- Fr9Bi2Sb (space group Immm): HISS theoretical direct band gap 0.592 eV